Formula & Space group & System & Method & Remark & Bulk modulus [GPa] \\
\hline
CdSc$_{4}$P$_{4}$Se & R3m & - & PET-MAD-S 1.6 (machine-learned potential) & - & 66 \\
Cu$_{2}$TiN$_{2}$ & P-3m1 & - & HISS & - & 179 \\
Pt7Al & Fm-3m & - & HISS & - & 269 \\
MgCu2SnSe4 & I-4 & - & PET-OMAD-S (machine-learned potential) & - & 58 \\
EuCu & P6$_{3}$/mmc & - & SevenNet-l3i5 (machine-learned potential) & - & 23 \\
CaPt3B & P4mm & - & DFT-r2SCAN & - & 171 \\
SrAuAs & P63/mmc & on the lattice of SrAuP & DFT-PBEsol & - & 91 \\
HgIrF6 & R-3 & - & SevenNet-0 (machine-learned potential) & - & 12 \\
Pb$_{2}$SnTiO$_{6}$ & Fm-3m & - & DFT-PBEsol & - & 176 \\
NaNbS$_{2}$ & P-6m2 & - & PET-OMat-S (machine-learned potential) & - & 78 \\
Zr3VAu2 & Cm & - & PET-MAD-S 1.6 (machine-learned potential) & doubtful: it relaxed to a cell whose proportions differ from the given one's by over 8% & 114 \\
TiAlV2Pd12 & I4/mmm & - & MACE-MPA-0 (machine-learned potential) & - & 175 \\
CaAg$_{6}$Pb$_{2}$ & P4/mmm & - & DFT-HSE06 & - & 53 \\
SrBa$_{2}$PbTe$_{4}$ & P2/m & - & SevenNet-l3i5 (machine-learned potential) & - & 29 \\
Mg$_{4}$Pd$_{3}$Cu & Cmcm & - & PET-MAD-S 1.6 (machine-learned potential) & - & 86 \\
ZrNi$_{2}$Si$_{5}$ & I4/mmm & - & MACE-MPA-0 (machine-learned potential) & - & 112 \\